Computed values

1. amorphous InGaZnO4 (cooled at 3 K/ps), Zn atom (bonded to 5 O; to 4 O without the defect; 2.47 Å from the defect) at interstitial H (charge -1; as a hydroxyl; nearest metals Ga at 2.4 Å, Ga at 2.4 Å, Zn at 2.5 Å, In at 3.1 Å and In at 3.2 Å): r²SCAN (remark: not checked against measurements; a learned potential made the glass; metals trap two of the electrons, and in HSE06 such forms are almost never as stable as charge +1; includes a lasting rearrangement of the glass; without the cell's charged background, about 0.2 eV higher per unit of positive charge; with the core hole its sign may differ) initial-state Zn 1s binding-energy shift (relative to its element's mean in the defect-free film) 0.00 eV, initial-state Zn 1s binding-energy shift (relative to the same atom without the defect) -0.13 eV